First-principles data

According to PET-MAD-S 1.6+D3(BJ) (machine-learned potential), CS2 in P4_2/mnm, No. 136 (remark: doubtful: it relaxed to a cell whose proportions differ from the given one's by over 8%) has an incompressibility of 4 GPa.
At the SevenNet-0+D3(BJ) (machine-learned potential) level, VCdZnN3 in Cm, No. 8 shows an incompressibility of 129 GPa.
According to PET-OMat-S (machine-learned potential), Pt2PdPTe in P2_1/m, No. 11 has an incompressibility of 107 GPa.
At the PET-OMat-S (machine-learned potential) level, Os7W6 in R-3m, No. 166 shows an incompressibility of 323 GPa.
At the GFN1-xTB (tight binding) level, In7P4As3 in R3m (R3m order with 29% unlike pairs) shows an incompressibility of 61 GPa.
At the r²SCAN level, BiSnAg4 in F-43m, No. 216 shows an incompressibility of 76 GPa.
At the GGA-PBEsol level, NbAs2 in C2/m, No. 12 (relaxed from C2) shows an incompressibility of 139 GPa.
According to LDA, Zr2HgAl in P4/mmm has an incompressibility of 128 GPa.
According to PET-OMat-S (machine-learned potential), TiAg2MgSe4 in I-4, No. 82 has an incompressibility of 47 GPa.
At the SevenNet-0+D3(BJ) (machine-learned potential) level, Rb2SiSb2 in Ibam, No. 72 shows an incompressibility of 12 GPa.
According to GGA-PBEsol, Ta6V2Pt in Immm has an incompressibility of 221 GPa.
At the GGA-PBEsol level, Sb2Ga2S5Se in C2 shows an incompressibility of 34 GPa.
According to HSEsol, Pd3Se2 in R32, No. 155 has an incompressibility of 109 GPa.
According to PET-OMat-S (machine-learned potential), Hg3MgSTe3 in Amm2, No. 38 has an incompressibility of 36 GPa.
At the SevenNet-0 (machine-learned potential) level, OsCs2Cl2Br4 in I4/mmm, No. 139 shows an incompressibility of 7 GPa.
According to GAM, ordered Ge1.5Si1.5N4 in P-6, No. 174 has an incompressibility of 197 GPa.
According to EAM (force field), WCo2 in Fd-3m has an incompressibility of 226 GPa.
At the HSE06 level, MnCo2Al in Fm-3m (remark: doubtful) shows an incompressibility of 92 GPa.
According to PET-MAD-S 1.6 (machine-learned potential), CdCu2SiS2Se2 in C2, No. 5 has an incompressibility of 69 GPa.
At the MACE-MPA-0 (machine-learned potential) level, SnCd2GeP3As in Pc, No. 7 shows an incompressibility of 55 GPa.
At the GGA-PBEsol level, NbCs3O4 in I-42m, No. 121 shows an incompressibility of 29 GPa.
At the GGA-PBEsol level, AlIn4P2Sb3 in Imm2, No. 44 (at the lattice parameters of In4AlAs2Sb3) shows an incompressibility of 43 GPa.
At the SevenNet-l3i5 (machine-learned potential) level, CuFe7 in Fm-3m, No. 225 shows an incompressibility of 105 GPa.
At the GGA-PBEsol level, Cu3ZrS4 in P-43m, No. 215 (at the lattice parameters of ZrAg3S4) shows an incompressibility of 11 GPa.
According to GGA-PBEsol, Ga2Mo3 in P4/mbm, No. 127 has an incompressibility of 220 GPa.
At the HSE06 level, BiGaIr2Nb2 in I-42d, No. 122 shows an incompressibility of 185 GPa.
According to rVV10, IAtCl2 in P-1, No. 2 has an incompressibility of 14 GPa.
According to GGA-PBEsol, kesterite Cu2ZnGeS4 in I-4 has an incompressibility of 86 GPa.
At the GGA-PBEsol level, GaNbZrC in P-6m2, No. 187 shows an incompressibility of 166 GPa.
According to PET-OMat-S+D3(BJ) (machine-learned potential), ScSbSeTe2 in R3m, No. 160 has an incompressibility of 45 GPa.
At the GGA-PBEsol level, Cu4Ni3Co in Cmm2, No. 35 shows an incompressibility of 197 GPa.
At the r²SCAN level, AlRu6Ti5 in Immm, No. 71 shows an incompressibility of 230 GPa.